First-principles data

[r2SCAN + a Boltzmann size-effect model] ZrP [Fm-3m], (001) top surface, current along [110], single crystal with fully diffuse surfaces (remark: not checked against measurements; its bulk resistivity comes from a calculation that missed its lab check): electrical resistivity at T = 295 K for a square cross-section interconnect line with 5 nm width = 46.8 μΩ cm, electrical resistivity at T = 295 K for a square cross-section interconnect line with 10 nm width = 36.6 μΩ cm, electrical resistivity at T = 295 K for a square cross-section interconnect line with 20 nm width = 31.9 μΩ cm
[ωB97M-V/SMD//B3LYP-D4] reaction HF + SiHF(GeH3)2 → SiHF2(GeH3) + GeH4 in aqueous solution, 1 mol dm⁻³ in pure water, undissociated forms, no explicit solvent (remark: checked against only a few measurements; the continuum hydrates HF too weakly): ΔG_rxn at 25 °C = -124.9 kJ mol⁻¹, Eel(products) − Eel(reactants) = -117.1 kJ mol⁻¹